Computed values

monoclinic TiCrNb2C4 (#12) by DFT (PBEsol) -> a 10.01 Å, cell length b 3.090 Å, lattice parameter c 5.309 Å, density 6.852 g/cm3, mean nearest-neighbour (NN) spacing 2.131 Å, conventional unit-cell parameter β 99.92 °